Calculated properties

Crystal & Space group & Functional & States at the Fermi level per eV per atom of its element (Zn 3d) \\
\hline
Zn$_{5}$Mg$_{7}$ & C2/m, No. 12 & DFT-r2SCAN & 0.005 \\